First-principles data

At the vdW-DF level, θ-TaN (No. 187) (+1.6% strain applied along the [1-100] axis) shows an electronic density of states near the Fermi level (within about 0.2 eV) of 0.030 states/eV per atom, a strain energy E_s of 4.630 meV/atom and an axial stress under uniaxial loading (tensile positive) of 8.295 GPa.
According to Stillinger-Weber (force field), Hg5S3Se2 (No. 160) ((0001)-plane biaxial strain: +1%) has a strain energy E_s of 1.630 meV/atom and an average in-plane stress (σ_xx + σ_yy)/2 (tensile > 0) of 0.989 GPa.
At the DFT (PBEsol) level, YMo4N5 (No. 123) (-3% strain applied along the [001] axis) shows an average Poisson strain of 1.193 %.
According to DFT (r2SCAN), LiCuB2C2 (No. 44) (remark: doubtful: so small a gap may close between the k-points) has a calculated E_gap of 0.05 eV.